Computed values

## potassium cadmium vanadium oxide KCdVO4 (Cmcm)
G₀W₀@r2SCAN results
smallest direct quasiparticle gap from G0W0 on top of r2SCAN: 5.42 eV
minimum direct gap minus fundamental gap from G0W0 on top of r2SCAN: 0.15 eV

## NaCaHO (Pm), start: r²SCAN
G₀W₀@r2SCAN results
smallest direct quasiparticle gap from G0W0 on top of r2SCAN: 6.45 eV
minimum direct gap minus fundamental gap from G0W0 on top of r2SCAN: 0.07 eV

## calcium yttrium gallium selenide CaYGaSe4 (Pnma), start: r²SCAN
G₀W₀@r2SCAN results
smallest direct quasiparticle gap from G0W0 on top of r2SCAN: 3.61 eV
minimum direct gap minus fundamental gap from G0W0 on top of r2SCAN: 0.18 eV

## BaCaCdGa2GeO8 (Pc), start: r²SCAN
G₀W₀@r2SCAN results
smallest direct quasiparticle gap from G0W0 on top of r2SCAN: 4.99 eV
minimum direct gap minus fundamental gap from G0W0 on top of r2SCAN: 0.03 eV

## LiLaNd3AlO8 (Amm2)
G₀W₀@r2SCAN results
remark: 4f levels left out
smallest direct quasiparticle gap from G0W0 on top of r2SCAN: 4.46 eV
minimum direct gap minus fundamental gap from G0W0 on top of r2SCAN: 0.00 eV

## Mg2GeSiP4 (I-4), start: r²SCAN
G₀W₀@r2SCAN results
smallest direct quasiparticle gap from G0W0 on top of r2SCAN: 2.31 eV
minimum direct gap minus fundamental gap from G0W0 on top of r2SCAN: 0.00 eV

## BaH2S4 (P2_1), start: r²SCAN
G₀W₀@r2SCAN results
smallest direct quasiparticle gap from G0W0 on top of r2SCAN: 3.28 eV
minimum direct gap minus fundamental gap from G0W0 on top of r2SCAN: 0.00 eV

## SmTaON2 (Pmn21)
G₀W₀@r2SCAN results
remark: 4f levels left out
smallest direct quasiparticle gap from G0W0 on top of r2SCAN: 2.48 eV
minimum direct gap minus fundamental gap from G0W0 on top of r2SCAN: 0.10 eV

## LiOCN (R3m)
G₀W₀@r2SCAN results
smallest direct quasiparticle gap from G0W0 on top of r2SCAN: 8.54 eV
minimum direct gap minus fundamental gap from G0W0 on top of r2SCAN: 0.18 eV

## Cd(OH)F (Pnma), start: r²SCAN
G₀W₀@r2SCAN results
smallest direct quasiparticle gap from G0W0 on top of r2SCAN: 4.83 eV
minimum direct gap minus fundamental gap from G0W0 on top of r2SCAN: 0.00 eV

## α-Zn2V2O7 (C2/c)
G₀W₀@r2SCAN results
smallest direct quasiparticle gap from G0W0 on top of r2SCAN: 4.67 eV
minimum direct gap minus fundamental gap from G0W0 on top of r2SCAN: 0.11 eV

## CsRbSi2Te4 (Fmm2), start: r²SCAN
G₀W₀@r2SCAN results
smallest direct quasiparticle gap from G0W0 on top of r2SCAN: 3.29 eV
minimum direct gap minus fundamental gap from G0W0 on top of r2SCAN: 0.10 eV